With r2SCAN, we obtain for B8Cr3Mn (R-3m, rhombohedral) a shear modulus of 229.5 GPa and an elastic modulus of 528 GPa. Measurements on BrKO3 (R3m) find a formation enthalpy of -360.2 kJ/mol (298 K). With r2SCAN, we obtain for BrKO3 (R3m, rhombohedral) a heat of formation of -0.67 eV atom⁻¹. Calculations on Ba3P4Y2 (C2/m, monoclinic) with r2SCAN yield a net magnetic moment μ of 0.00 Bohr magnetons per atom. Calculations on AuO (Pbam, orthorhombic) with r²SCAN+U yield a net magnetic moment μ of 0.00 Bohr magnetons per atom.